Simulation summary

Sn2LaKTe2O12 in No. 149, temperature: 300, mass of: K, mass: 138.9; Boltzmann equation in r2SCAN, with K's mass set to 138.9; share of the lattice thermal conductivity that is tunnelling between modes at 300 K by the Boltzmann equation in r2SCAN, with one element's mass changed: 6.07 %; share of the heat-carrying phonons' scattering that is by four-phonon collisions at 300 K by the Boltzmann equation in r2SCAN, with one element's mass changed: 8.8 %; free path beyond which half of the heat is carried at 300 K by the Boltzmann equation in r2SCAN, with one element's mass changed: 16.0 nm; lattice thermal conductivity along a at 300 K by the Boltzmann equation in r2SCAN, with one element's mass changed: 5.14 W/(m K); lattice thermal conductivity along b at 300 K by the Boltzmann equation in r2SCAN, with one element's mass changed: 5.14 W/(m K); lattice thermal conductivity along c at 300 K by the Boltzmann equation in r2SCAN, with one element's mass changed: 0.95 W/(m K)
GaAlF6 in R-3, temperature: 300, grain: 20, mass of: Ga, mass: 27.0; Boltzmann equation in r2SCAN, with Ga's mass set to 27; share of the lattice thermal conductivity that is tunnelling between modes at 300 K by the Boltzmann equation in r2SCAN, with one element's mass changed: 2.97 %; share of the heat-carrying phonons' scattering that is by four-phonon collisions at 300 K by the Boltzmann equation in r2SCAN, with one element's mass changed: 7.7 %; free path beyond which half of the heat is carried at 300 K by the Boltzmann equation in r2SCAN, with one element's mass changed: 16.1 nm; lattice thermal conductivity along a at 300 K by the Boltzmann equation in r2SCAN, with one element's mass changed: 12.79 W/(m K); lattice thermal conductivity along b at 300 K by the Boltzmann equation in r2SCAN, with one element's mass changed: 12.79 W/(m K); lattice thermal conductivity along c at 300 K by the Boltzmann equation in r2SCAN, with one element's mass changed: 18.64 W/(m K)
ordered Mg0.75Zn0.25O in No. 221, temperature: 300, grain: 20, mass of: Zn, mass: 24.3; Boltzmann equation in r2SCAN, with Zn's mass set to 24.3; share of the lattice thermal conductivity that is tunnelling between modes at 300 K by the Boltzmann equation in r2SCAN, with one element's mass changed: 2.42 %; share of the heat-carrying phonons' scattering that is by four-phonon collisions at 300 K by the Boltzmann equation in r2SCAN, with one element's mass changed: 9.9 %; free path beyond which half of the heat is carried at 300 K by the Boltzmann equation in r2SCAN, with one element's mass changed: 63.8 nm; lattice thermal conductivity along a at 300 K by the Boltzmann equation in r2SCAN, with one element's mass changed: 39.82 W/(m K); lattice thermal conductivity along b at 300 K by the Boltzmann equation in r2SCAN, with one element's mass changed: 39.82 W/(m K); lattice thermal conductivity along c at 300 K by the Boltzmann equation in r2SCAN, with one element's mass changed: 39.82 W/(m K)
PdPtS2 in Pmmm, temperature: 300, mass of: Pd, mass: 195.1; Boltzmann equation in r2SCAN, with Pd's mass set to 195.1; share of the lattice thermal conductivity that is tunnelling between modes at 300 K by the Boltzmann equation in r2SCAN, with one element's mass changed: 0.10 %; share of the heat-carrying phonons' scattering that is by four-phonon collisions at 300 K by the Boltzmann equation in r2SCAN, with one element's mass changed: 9.0 %; free path beyond which half of the heat is carried at 300 K by the Boltzmann equation in r2SCAN, with one element's mass changed: 129.5 nm; lattice thermal conductivity along a at 300 K by the Boltzmann equation in r2SCAN, with one element's mass changed: 41.27 W/(m K); lattice thermal conductivity along b at 300 K by the Boltzmann equation in r2SCAN, with one element's mass changed: 58.55 W/(m K); lattice thermal conductivity along c at 300 K by the Boltzmann equation in r2SCAN, with one element's mass changed: 40.46 W/(m K)